Computed values

DFT-LDA gives the (10-10) facet of rhombohedral Po (12.4-Å-thick slab) (remark: doubtful) a surface energy of 0.40 J m-2.
CHGNet 0.3.0 (machine-learned potential) predicts that the (100) surface of PuMn2Si2 (I4/mmm) (5.7 Å film) has a surface energy of 1.05 J m-2.
GGA-PBEsol predicts that the (001) facet of LaAgZn₂ (Pnma, No. 62) (15.3-Å-thick slab) has a surface energy of 1.00 J m-2.
DFT-LDA predicts that the (100) facet of CoTi₂Si₂ (P4/mbm, No. 127) (11.8-Å-thick slab) (remark: doubtful: it includes the strain energy of another functional's geometry) has a surface energy of 2.79 J m-2.
GGA-PBEsol gives the (010) facet of Hf₃ZrC₂N₂ (C2/m, No. 12) (4.9-Å-thick slab) a surface energy of 3.56 J m-2.
r2SCAN meta-GGA predicts that the (101) facet of TiTa₄W₅ (P4/mmm, No. 123) (9.4-Å-thick slab) has a surface energy of 3.39 J m-2.
SevenNet-0 (machine-learned potential) predicts that the (0001) facet of La₄Zn₂In (R-3m, No. 166) (8.4-Å-thick slab) has a surface energy of 0.46 J m-2.
GGA-PBEsol predicts that the (100) surface of ZrTaAg (P4/nmm) (5.1 Å film) has a surface energy of 2.03 J m-2.
PET-MAD-S 1.6 (machine-learned potential) gives the (11-20) facet of GaAl₃P₂As₂ (P3m1, No. 156) (3.9-Å-thick slab) a surface energy of 0.67 J m-2.
r2SCAN meta-GGA gives the (001) surface of CoNiSi (Pnma) (10.5 Å film) a surface energy of 2.38 J m-2.
HSE06 hybrid DFT gives the (010) surface of Ta2Se3 (P21/m) (6.7 Å film) (remark: doubtful: it includes the strain energy of another functional's geometry) a surface energy of 0.80 J m-2.
PET-OMat-S+D3(BJ) (machine-learned potential) predicts that the (010) facet of Al₂BAs₃ (Imm2, No. 44) (22.8-Å-thick slab) has a surface energy of 1.17 J m-2.
HSE12s gives the (110) facet of VCo₃Ga₂ (P4/mmm, No. 123) (7.6-Å-thick slab) (remark: doubtful: it includes the strain energy of another functional's geometry) a surface energy of 2.18 J m-2.
HSE06 hybrid DFT gives the (010) surface of CaSn2Se3 (C2/m) (19.0 Å film) (remark: doubtful: it includes the strain energy of another functional's geometry) a surface energy of 0.39 J m-2.
PET-OMat-S (machine-learned potential) predicts that the (11-20) facet of Li₆NCl₃ (P-3m1, No. 164) (3.6-Å-thick slab) has a surface energy of 0.28 J m-2.
HSE06 hybrid DFT predicts that the (110) surface of PdAl (P213) (13.7 Å film) (remark: doubtful: it includes the strain energy of another functional's geometry) has a surface energy of 1.86 J m-2.
GGA-PBEsol predicts that the (010) surface of HgSnS (P21/m) (6.0 Å film) has a surface energy of 0.30 J m-2.
r²SCAN+SOC predicts that the (100) facet of BaIrCu (C2/m, No. 12) (10.6-Å-thick slab) (remark: doubtful: it includes the strain energy of another functional's geometry) has a surface energy of 0.63 J m-2.
HSE06 hybrid DFT gives the (010) facet of HfMoN₂ (Pnma, No. 62) (4.5-Å-thick slab) (remark: doubtful: it includes the strain energy of another functional's geometry) a surface energy of 2.50 J m-2.
PET-MAD-S 1.6 (machine-learned potential) predicts that the (100) facet of AgZn₂GaS₄ (I-42m, No. 121) (11.0-Å-thick slab) has a surface energy of 0.76 J m-2.
WC predicts that the (110) facet of SrY₄In₅ (P4/mmm, No. 123) (5.3-Å-thick slab) (remark: doubtful: it includes the strain energy of another functional's geometry) has a surface energy of 0.99 J m-2.
HSE06 hybrid DFT predicts that the (311) facet of BaB₆ (Pm-3m, No. 221) (6.4-Å-thick slab) (remark: doubtful: it includes the strain energy of another functional's geometry) has a surface energy of 2.44 J m-2.
GGA-PBEsol predicts that the (010) facet of ordered Sc₀.₅Ga₀.₅N (C2/m, No. 12) (4.6-Å-thick slab) (remark: doubtful: the cell's symmetry or starting geometry may have kept it from a lower structure) has a surface energy of 2.67 J m-2.
r2SCAN meta-GGA predicts that the (10-10) facet of Sr₆SiSn₂ (P-62m, No. 189) (7.5-Å-thick slab) has a surface energy of 0.65 J m-2.
HISS+SOC gives the (100) facet of Ag₂Sn (I4/mmm, No. 139) (5.5-Å-thick slab) (remark: doubtful: it includes the strain energy of another functional's geometry) a surface energy of 0.63 J m-2.
HSE06 hybrid DFT gives the (111) facet of Y₆Al₂N (Fm-3m, No. 225) (5.5-Å-thick slab) (remark: doubtful: it includes the strain energy of another functional's geometry) a surface energy of 1.09 J m-2.
PBEsol+SOC predicts that the (10-10) surface of GdCd3 (P63/mmc) (11.4 Å film) has a surface energy of 1.00 J m-2.
MACE-MPA-0 (machine-learned potential) gives the (101) facet of Ba₂La₄Sb₃O₂ (I4/mmm, No. 139) (14.5-Å-thick slab) a surface energy of 0.58 J m-2.
HSE06 hybrid DFT predicts that the (110) facet of Ga₂SnTe (I-42d, No. 122) (10.9-Å-thick slab) (remark: doubtful: it includes the strain energy of another functional's geometry) has a surface energy of 0.46 J m-2.
r2SCAN meta-GGA gives the (010) facet of CaAg₂GeF₈ (Cmmm, No. 65) (3.8-Å-thick slab) a surface energy of 0.12 J m-2.
MACE-MPA-0 (machine-learned potential) gives the (010) surface of Mg2Ir3Zn3 (Amm2) (11.8 Å film) a surface energy of 1.30 J m-2.
HSE12s gives the (11-20) surface of NiB4 (R-3m) (10.1 Å film) (remark: doubtful: it includes the strain energy of another functional's geometry) a surface energy of 2.66 J m-2.